Calculated properties

## Mn7YO12 [No. 204]
r²SCAN results
net magnetic moment μ: 1.4 μB/atom

## TiHfMn2O6 [No. 146], +1% (0001) biaxial strain, out-of-plane dimension fixed
LDA results
net magnetic moment μ: 0.0 μB/atom

## CuCo [No. 123]
WC results
net magnetic moment μ: 0.8 μB/atom

## SnRuPb2O6 [No. 123]
r²SCAN results
net magnetic moment μ: 0.2 μB/atom

## NiCu [R-3m]
SCAN results
net magnetic moment μ: 0.3 μB/atom

## Zn3IrGd2 [No. 194]
PBE+U results
net magnetic moment μ: 2.5 μB/atom

## CrCaCl5 [No. 15], collinear AFM, moments changing sign from one (001) plane to the next
RPBE+U results
net magnetic moment μ: 0.0 μB/atom

## NiPtFe6 [No. 123]
vdW-DF-cx results
net magnetic moment μ: 2.2 μB/atom

## Pd4Fe2GeSi [No. 123]
GGA-PBE results
remark: not the ground state
net magnetic moment μ: 0.7 μB/atom

## Nb2VN3 [Immm], at 3 GPa
GGA-PBEsol results
net magnetic moment μ: 0.1 μB/atom

## Bi2Ni2SrO8 [No. 148]
PBE+U results
net magnetic moment μ: 0.0 μB/atom

## FeCoNa2F6 [No. 12]
GGA-PBE results
net magnetic moment μ: 0.7 μB/atom

## YFeO3 [Pm-3m]
GGA-PBE results
net magnetic moment μ: 0.5 μB/atom

## cubic Laves phase Mn2Zr, FM state
GGA-PBE results
net magnetic moment μ: 0.5 μB/atom

## CoRh [No. 123]
GGA-PBEsol results
net magnetic moment μ: 0.8 μB/atom

## Ba3ZnV2O9 [P-3m1]
PBE+U results
net magnetic moment μ: 0.0 μB/atom